DFT results

At the TASK on r2SCAN geometries level, AlP (F-43m) with Mg on 1.56% of the Al sites (3.8×10²⁰ cm⁻³) (periodic array of neutral dopants, at the undoped r2SCAN lattice, no spin-orbit coupling) (remark: not checked against measurements) shows a Fermi level below the valence band edge (undoped host with as many holes in jellium) of 0.082 eV.

At the LAK on r2SCAN geometries level, bulk Ge (Fd-3m) containing Mg_Ge defects at a site fraction of 0.781% (3.4×10²⁰ cm⁻³) (non-SOC calculation, ordered array of neutral impurities, host at its undoped r2SCAN lattice constants, conduction band edge defined at L) (remark: not checked against measurements) shows a Fermi level below the valence band edge (undoped host with as many holes in rigid bands) of 0.322 eV and a density of states at the Fermi level (undoped host with as many holes in rigid bands) of 3.5e+21 per eV per cm³.

According to LAK on r2SCAN geometries, heavily thallium-doped Si3Ge (P-4m2) with 12.5% germanium-site substitution (1.5×10²¹ cm⁻³) (ordered alloy, neutral dopants in a periodic supercell, undoped r2SCAN lattice parameters, without SOC) (remark: not checked against measurements; the band is ill-defined at some k-points) has a Fermi level below the valence band edge of 0.393 eV and a Fermi level below the conduction band edge of 0.998 eV.

According to DFT-r2SCAN, heavily cadmium-doped AlAs (F-43m, 1.4×10²¹ dopant atoms/cm³ on 6.25% of the aluminum sites) (non-SOC calculation, ordered array of neutral impurities, host at its undoped r2SCAN lattice constants) (remark: not checked against measurements) has a Fermi level below the valence band edge (undoped host with as many holes in rigid bands) of 0.228 eV and a density of states at the Fermi level (undoped host with as many holes in rigid bands) of 9e+21 per eV per cm³.

At the TASK on r2SCAN+rVV10 geometries level, N-doped 2H-MoS2 (P63/mmc) with 1.56% of S sites substituted (5.8×10²⁰ cm⁻³) (ordered uncharged dopants in a bulk layered crystal, r2SCAN+rVV10-optimized lattice of the undoped material, spin-orbit effects ignored) (remark: not checked against measurements) shows a Fermi level below the valence band edge of 0.243 eV and a Fermi level below the conduction band edge of 1.369 eV.

At the TASK on r2SCAN geometries level, heavily doped AlSb (F-43m) with 1.56% substitution of Al by Mg ([Mg] = 2.7×10²⁰ cm⁻³) (neutral dopants in a periodic supercell, lattice constants fixed at the undoped r2SCAN+rVV10 values, without SOC) (remark: not checked against measurements) shows a Fermi level below the valence band edge (undoped host with as many holes in jellium) of 0.115 eV.

At the DFT-r2SCAN level, heavily doped CdTe (F-43m) with 3.12% substitution of Cd by Na ([Na] = 4.5×10²⁰ cm⁻³) (neutral dopants in a periodic supercell, lattice constants fixed at the undoped r2SCAN+rVV10 values, without SOC) (remark: not checked against measurements) shows a Fermi level below the valence band edge (undoped host with as many holes in jellium) of 0.126 eV.

At the DFT-r2SCAN level, GaSb (F-43m) with Ge on 6.25% of the Sb sites (1.1×10²¹ cm⁻³) (periodic array of neutral dopants, at the undoped r2SCAN+rVV10 lattice, no spin-orbit coupling) (remark: not checked against measurements) shows a Fermi level below the valence band edge (undoped host with as many holes in jellium) of 0.385 eV.

According to LAK on r2SCAN geometries, heavily mercury-doped InAs (F-43m, 1.1×10²¹ dopant atoms/cm³ on 6.25% of the indium sites) (neutral dopants in a periodic supercell, lattice constants fixed at the undoped r2SCAN+rVV10 values, without SOC) (remark: not checked against measurements) has a Fermi level below the valence band edge (undoped host with as many holes in rigid bands) of 0.273 eV and a density of states at the Fermi level (undoped host with as many holes in rigid bands) of 6.5e+21 per eV per cm³.

At the DFT-r2SCAN level, InAlP2 (P-4m2) with Cd on 6.25% of the In sites (6.8×10²⁰ cm⁻³) (ordered alloy, periodic array of neutral dopants, at the undoped r2SCAN lattice, no spin-orbit coupling) (remark: not checked against measurements) shows a Fermi level below the valence band edge (undoped host with as many holes in rigid bands) of 0.213 eV and a density of states at the Fermi level (undoped host with as many holes in rigid bands) of 6.8e+21 per eV per cm³.